First-principles data

r2SCAN+rVV10 predicts that AuP10 (-111) (P-1) (Au2P-terminated, with 2 P beneath, from the bulk band edges) has an E_vac − E_CBM of 3.9 eV.
r2SCAN with HSE06 band edges gives a lithium-on-mercury substitution (Li_Hg) in Zn2HgMgS4 (I-42m) (remark: further charges may be stable) a no-phonon line energy for electron trapping by the defect in charge state 0 of 2.28 eV, a reorganization energy for electron capture by the q = 0 defect of 0.82 eV, an average phonon energy for electron capture in charge state 0 of 27 meV, a Huang–Rhys factor (lower bound) for electron capture in the 0 charge state of 30.0, a classical ΔEb for nonradiative electron capture at charge 0 of 0.66 eV and a vertical emission energy for radiative electron capture by the 0 state of 1.47 eV.
r2SCAN+rVV10 with HSE06 band edges gives a nitrogen-on-sulfur substitution (N_S) in stibnite Sb2S3 (site 4c at 0.38 0.25 0.56) a number of unpaired electrons (q = +3) of 2, a number of unpaired electrons (q = +2) of 1, a number of unpaired electrons (q = +1) of 0.00 and a number of unpaired electrons (q = -1) of 0.00.
r2SCAN meta-GGA gives orthorhombic Ni3Sb (100) (Ni3Sb-terminated, with Ni3Sb beneath) a workfunction of 4.7 eV.
r2SCAN with HSE06 band edges predicts that Sb on Ge's site in Cd2GeSiP4 (I-4) has a number of unpaired electrons (q = +1) of 0.00, a number of unpaired electrons (q = 0) of 1 and a number of unpaired electrons (q = -1) of 0.00.
r2SCAN+rVV10 gives Zn(NO3)2·2H2O (010) (P21/c) (O-terminated, with O, N, H, a half-occupied layer of O, H and Zn beneath, from the bulk band edges) an ionization potential of 7.5 eV.
r2SCAN meta-GGA gives Ru2MgSc3 (101) (P4/mmm) (Ru-terminated, with Sc beneath) a workfunction of 3.4 eV.
HSE06 hybrid DFT gives the (110) surface of Ca2CuF8 (C2/m) (ending in F over Cu, from the bulk band edges) (remark: The electron affinity lies outside the usual range, so it may be wrong) an ionization potential of 11.4 eV.
r2SCAN+rVV10 with HSE06 band edges predicts that an arsenic-on-sulfur substitution (As_S) in InRb6P3S14 (C2/c) (site 8f at 0.13 0.39 0.24) has a (+1/0) CTL above the VBM of 0.67 eV, a (+1/0) CTL below the CBM of 2.39 eV, a (0/-1) CTL above the VBM of 1.80 eV and a (0/-1) CTL below the CBM of 1.26 eV.
r2SCAN meta-GGA predicts that IrFe4 (100) (I4/m) (Fe-terminated, with Fe and Ir beneath) has a workfunction of 4.2 eV.
r2SCAN with HSE06 band edges gives an aluminum-on-beryllium substitution (Al_Be) in SnBeAg2S4 (I-4) (in the growth that favours it most) (remark: further charges may be stable) a midgap formation energy of 0.23 eV.
HSE06 hybrid DFT predicts that a potassium-on-barium substitution (K_Ba) in Ba3AlB3O9 (R-3) (remark: further charges may be stable) has a (0/-1) CTL above the VBM of 0.62 eV and a (0/-1) CTL below the CBM of 5.72 eV.